harmonic transition-state theory on optB88-vdW//rev-vdW-DF2 run on Al–Cl scission in adsorbed Al(N(CH3)2)2Cl yielding surface-bound Al(N(CH3)2)2 and Cl fragments on Al/Ni-terminated NiAl(110) (remark: the same calculation in rev-vdW-DF2 missed its lab check on barriers; the saddle has no imaginary mode on a rigid slab) finished: log10 of the forward rate constant in s⁻¹ (200 °C) = 5.0, log10 of the forward rate constant in s⁻¹ (300 °C) = 6.7, log10 of the forward rate constant in s⁻¹ (400 °C) = 7.8, log10 of the backward rate constant in s⁻¹ (300 °C, per site at unit coverages) = 13.1, log10 of the reaction probability per collision from the gas (300 °C) = 0.0
harmonic transition-state theory on RPBE//rev-vdW-DF2 run on cyclo[C(CH2CH3)(SiCl2)CHCHCHCH]* → cyclo[C(CH2CH3)(SiCl)CHCHCHCH]* + Cl* on Ru/Si-terminated CsCl-type RuSi(110) finished: log10 of the forward rate constant in s⁻¹ (200 °C) = 5.8, log10 of the forward rate constant in s⁻¹ (300 °C) = 7.0, log10 of the forward rate constant in s⁻¹ (400 °C) = 7.9, log10 of the backward rate constant in s⁻¹ (300 °C, per site at unit coverages) = 8.6
harmonic transition-state theory on rev-vdW-DF2 run on reaction CHC* → CH* + C* on Ni/Si-terminated NiSi(010) (axes b < a < c) (remark: this method missed its lab check on barriers; the saddle has no imaginary mode on a rigid slab; the barrier may be too low, as DFT didn't follow the whole path) finished: log10 of the forward rate constant in s⁻¹ (200 °C) = 4.4, log10 of the forward rate constant in s⁻¹ (300 °C) = 5.9, log10 of the forward rate constant in s⁻¹ (400 °C) = 7.0, log10 of the backward rate constant in s⁻¹ (300 °C, per site at unit coverages) = 4.2
harmonic transition-state theory on rev-vdW-DF2 run on the reaction SiBr* → Br* + Si* on Mo/Si-terminated tetragonal MoSi2(110) (remark: this method missed its lab check on barriers) finished: log10 of the forward rate constant in s⁻¹ (200 °C) = 12.0, log10 of the forward rate constant in s⁻¹ (300 °C) = 12.1, log10 of the forward rate constant in s⁻¹ (400 °C) = 12.1, log10 of the backward rate constant in s⁻¹ (300 °C, per site at unit coverages) = 8.3
harmonic transition-state theory on optB88-vdW//rev-vdW-DF2 run on CH2C(O)CHCC(a) → CCCHCO(a) + CH2(a) on the cobalt (0001) surface (remark: the same calculation in rev-vdW-DF2 missed its lab check on barriers) finished: log10 of the forward rate constant in s⁻¹ (200 °C) = 6.3, log10 of the forward rate constant in s⁻¹ (300 °C) = 7.5, log10 of the forward rate constant in s⁻¹ (400 °C) = 8.4, log10 of the backward rate constant in s⁻¹ (300 °C, per site at unit coverages) = 9.7
harmonic transition-state theory on rev-vdW-DF2 run on reaction SiBr* + H* → HBr* + Si* on Si-terminated tetragonal WSi2(112) (remark: this method missed its lab check on barriers) finished: log10 of the forward rate constant in s⁻¹ (200 °C, per site at unit coverages) = -0.6, log10 of the forward rate constant in s⁻¹ (300 °C, per site at unit coverages) = 1.8, log10 of the forward rate constant in s⁻¹ (400 °C, per site at unit coverages) = 3.6, log10 of the backward rate constant in s⁻¹ (300 °C, per site at unit coverages) = 11.6
harmonic transition-state theory on rev-vdW-DF2 run on reaction AlCpI* → Al(Cp)* + I* on Al/Rh-terminated RhAl(110) (remark: this method missed its lab check on barriers; the barrier may be far too high, as the path may not begin at the reactant's lowest pose) finished: log10 of the forward rate constant in s⁻¹ (200 °C) = 8.6, log10 of the forward rate constant in s⁻¹ (300 °C) = 9.5, log10 of the forward rate constant in s⁻¹ (400 °C) = 10.2, log10 of the backward rate constant in s⁻¹ (300 °C, per site at unit coverages) = 3.2
harmonic transition-state theory on optB88-vdW//rev-vdW-DF2 run on ring-opening step cyclo[CCCCHCHCH]* → CCHCHCHCC* on the Al-terminated Al3Ti(110) surface (remark: the same calculation in rev-vdW-DF2 missed its lab check on barriers; the saddle has no imaginary mode on a rigid slab) finished: log10 of the forward rate constant in s⁻¹ (200 °C) = 1.9, log10 of the forward rate constant in s⁻¹ (300 °C) = 3.8, log10 of the forward rate constant in s⁻¹ (400 °C) = 5.2, log10 of the backward rate constant in s⁻¹ (300 °C) = 8.0
harmonic transition-state theory on rev-vdW-DF2 run on reaction C6H6* → CHCHCHCHCHCH* on Al-terminated γ-TiAl(110) (remark: this method missed its lab check on barriers) finished: log10 of the forward rate constant in s⁻¹ (200 °C) = -1.2, log10 of the forward rate constant in s⁻¹ (300 °C) = 0.8, log10 of the forward rate constant in s⁻¹ (400 °C) = 2.3, log10 of the backward rate constant in s⁻¹ (300 °C) = 4.5, log10 of the reaction probability per collision from the gas (300 °C) = -10.4
harmonic transition-state theory on rev-vdW-DF2 run on CH2N(CH2)NH2(a) → CH2NCH2(a) + NH2(a) on the copper (111) surface (remark: this method missed its lab check on barriers) finished: log10 of the forward rate constant in s⁻¹ (200 °C) = 6.8, log10 of the forward rate constant in s⁻¹ (300 °C) = 8.2, log10 of the forward rate constant in s⁻¹ (400 °C) = 9.1, log10 of the backward rate constant in s⁻¹ (300 °C, per site at unit coverages) = -0.3
harmonic transition-state theory on optB88-vdW//rev-vdW-DF2 run on HCOOH* + Br* → HCOO* + HBr* on Mo(110) predosed to 5.3 Br per nm², 1.12 nm² surface supercell (remark: the same calculation in rev-vdW-DF2 missed its lab check on clean surfaces' barriers; the layer rearranges into a higher form than its reference, and a lower one may exist) finished: log10 of the forward rate constant in s⁻¹ (200 °C, per site at unit coverages) = 1.1, log10 of the forward rate constant in s⁻¹ (300 °C, per site at unit coverages) = 3.2, log10 of the forward rate constant in s⁻¹ (400 °C, per site at unit coverages) = 4.7, log10 of the backward rate constant in s⁻¹ (300 °C, per site at unit coverages) = 8.7
harmonic transition-state theory on rev-vdW-DF2 run on fragmentation of surface-bound Al(N(CH3)2)(CH3) into Al(CH3) and N(CH3)2 adsorbates on the aluminum-terminated (110) facet of Al3Ta (remark: this method missed its lab check on barriers) finished: log10 of the forward rate constant in s⁻¹ (200 °C) = 3.3, log10 of the forward rate constant in s⁻¹ (300 °C) = 5.1, log10 of the forward rate constant in s⁻¹ (400 °C) = 6.3, log10 of the backward rate constant in s⁻¹ (300 °C, per site at unit coverages) = 9.1
harmonic transition-state theory on r2SCAN+rVV10//rev-vdW-DF2 run on loss of one H atom from adsorbed CH2NH2 to the Ir(111) surface, leaving CHNH2* and H* (remark: the same calculation in rev-vdW-DF2 missed its lab check on barriers) finished: log10 of the forward rate constant in s⁻¹ (200 °C) = 9.3, log10 of the forward rate constant in s⁻¹ (300 °C) = 9.9, log10 of the forward rate constant in s⁻¹ (400 °C) = 10.3, log10 of the backward rate constant in s⁻¹ (300 °C, per site at unit coverages) = 7.1
harmonic transition-state theory on rev-vdW-DF2 run on CH2NH* dissociation into CH2N* and H* on the Si-terminated C49-TiSi2(021) surface (a < c < b) (remark: this method missed its lab check on barriers; the surface itself rearranges) finished: log10 of the forward rate constant in s⁻¹ (200 °C) = 5.9, log10 of the forward rate constant in s⁻¹ (300 °C) = 7.2, log10 of the forward rate constant in s⁻¹ (400 °C) = 8.1
harmonic transition-state theory on rev-vdW-DF2 run on loss of one H atom from adsorbed NH3 to the W(110) surface, leaving NH2* and H* (remark: this method missed its lab check on barriers) finished: log10 of the forward rate constant in s⁻¹ (200 °C) = 4.8, log10 of the forward rate constant in s⁻¹ (300 °C) = 6.1, log10 of the forward rate constant in s⁻¹ (400 °C) = 7.0, log10 of the backward rate constant in s⁻¹ (300 °C, per site at unit coverages) = -1.6, log10 of the reaction probability per collision from the gas (300 °C) = -0.1
harmonic transition-state theory on rev-vdW-DF2 run on CHNC(a) → CH(a) + CN(a) on the ruthenium (0001) surface (remark: this method missed its lab check on barriers) finished: log10 of the forward rate constant in s⁻¹ (200 °C) = 8.6, log10 of the forward rate constant in s⁻¹ (300 °C) = 9.5, log10 of the forward rate constant in s⁻¹ (400 °C) = 10.1, log10 of the backward rate constant in s⁻¹ (300 °C, per site at unit coverages) = 0.5